{"compound": "the aqueous cleavage of the Si-N bond of Si(NHSiH3)2(NH2)-NH2 (a cluster model of silicon nitride) by OH⁻", "system": "3 further explicit waters, etchant at 1 mol/L, associative path", "method": "ωB97M-V/SMD//B3LYP-D4", "remark": "this method missed its lab check; ωB97M-V's Si-N barriers are far below those from measured etch rates", "gas-phase electronic component of the free-energy barrier at 25 °C [kJ/mol]": -68.7, "ΔΔG‡_solv (continuum model, 25 °C) [kJ/mol]": 58.0, "ZPE part of the Gibbs barrier (25 °C) [kJ/mol]": 12.1, "thermal enthalpy contribution to the Gibbs free energy of activation at 25 °C [kJ/mol]": -2.9, "ΔG‡ − ΔH‡ at 25 °C (entropic term, −TΔS‡) [kJ/mol]": 60.6}
{"compound": "ZrO2 (T phase, P42/nmc symmetry)", "system": "clamped to the polar phase's (101) plane at +2% biaxial strain, in its own lowest orientation", "method": "PBEsol", "remark": "not checked against measurements", "minimum pseudocubic lattice parameter [Å]": 5.066, "pseudocubic lattice parameter bpc, with apc ≤ bpc ≤ cpc [Å]": 5.152, "longest cell edge in the pseudocubic setting [Å]": 5.208}